Computed values

Task: estimate the r2SCAN meta-GGA result for Sn-119 Mossbauer data on CuSn4S8 (F-43m).
Answer: Sn isomer shift relative to CaSnO3 or SnO2 1.59 mm/s, quadrupolar splitting for Sn 0.09 mm/s, tin electric field gradient (Vzz) -1.04 ×10²¹ V/m² and EFG asymmetry (Sn) 0.00

Task: estimate the r2SCAN meta-GGA result for BaSrCa (P3m1).
Answer: normalized volume derivative of the magnetic moment, (V/M)(dM/dV) 6.93 and bulk modulus B 9.7 GPa

Task: estimate the r2SCAN meta-GGA result for LiCa2Zn2P3 (P63/mmc).
Answer: dNN(Li–P) 2.36 angstrom, dNN(Zn–P) 2.46 angstrom and dNN(Ca–P) 2.95 angstrom

Task: estimate the r2SCAN+rVV10 result for Rb2VS3 (Cmcm).
Answer: formation enthalpy -1.37 eV/atom

Task: estimate the r2SCAN+rVV10 result for arsenic oxychloride (C2).
Answer: effective mass of electrons 0.97 m0

Task: estimate the r2SCAN meta-GGA result for Ce2Ni2In (P4/mbm).
Answer: shortest Ni–Ni distance 2.67 angstrom, dNN(Ce–Ni) 2.80 angstrom and dNN(Ni–In) 2.97 angstrom

Q: What does r2SCAN meta-GGA give for Ba3PtAl10O20 (C2/m)?
A: The effective hole mass along the crystallographic c axis is 1.1 m0 and the mh* normal to the bc plane is 30 m0.

Q: What does r2SCAN meta-GGA give for Ba4UPu3O12 (C2/m)?
A: The net magnetic moment μ is 0.00 Bohr magnetons per atom.

Q: What does r2SCAN meta-GGA give for Sc2RuRh (P4/mmm)?
A: The mean net atomic charge of Sc from Bader analysis is 1.52 e, the mean net atomic charge of Ru from Bader analysis is -1.56 e and the mean net atomic charge of Rh from Bader analysis is -1.49 e.

Q: What does r2SCAN meta-GGA give for Ba4AgO (Cmcm) (remark: metallic, and in good metals electrons carry most of the heat)?
A: The bulk modulus divided by modulus of rigidity is 1.94, the vl is 2.19 km/s, the transverse sound velocity is 1.21 km/s, the average elastic wave velocity vm is 1.35 km/s, the Debye temperature TD is 113 K and the amorphous limit of the lattice thermal conductivity is 0.20 W/mK.

Q: What does r2SCAN meta-GGA give for MgHfRhIn (P4mm)?
A: The formation enthalpy is -0.53 eV/atom.

Task: estimate the r2SCAN meta-GGA result for Zr4Zn2C (Fd-3m).
Answer: n(Zr 4d) per atom summed over filled states 3.2, occupied Zr 4d band center relative to the Fermi level -1.77 eV, n(Zn 3d) per atom summed over filled states 9.9, occupied Zn 3d band center relative to the Fermi level -7.32 eV, n(C 2p) per atom summed over filled states 3.3 and occupied C 2p band center relative to the Fermi level -2.77 eV

Task: estimate the r2SCAN meta-GGA result for LaNi3 (R-3m).
Answer: lanthanum electric field gradient (Vzz) -7.83 ×10²¹ V/m², EFG asymmetry (La) 0.00, La quadrupolar coupling constant CQ (absolute value) 39.0 MHz and highest pure quadrupole resonance frequency of lanthanum 8.35 MHz

Q: What does r2SCAN meta-GGA give for YRhZnGe2 (I-4m2)?
A: The PDOS(EF) of yttrium 4d orbitals per eV per atom of Y is 0.51, the PDOS(EF) of rhodium 4d orbitals per eV per atom of Rh is 0.50, the PDOS(EF) of zinc 3d orbitals per eV per atom of Zn is 0.015, the PDOS(EF) of germanium 4s orbitals per eV per atom of Ge is 0.025 and the PDOS(EF) of germanium 4p orbitals per eV per atom of Ge is 0.22.

Task: estimate the r2SCAN meta-GGA result for LaYIn6 (P4/mmm).
Answer: CIE L* 88, a* -2, b* value 3 and chroma in the CIE L*a*b* colour space 4

Q: What does r2SCAN meta-GGA give for Ti4Nb2C3P3 (C2/c)?
A: The ⟨V_Bader⟩(Ti) is 8.7 Å3, the ⟨V_Bader⟩(Nb) is 12.0 Å3, the ⟨V_Bader⟩(C) is 13.0 Å3 and the ⟨V_Bader⟩(P) is 19.1 Å3.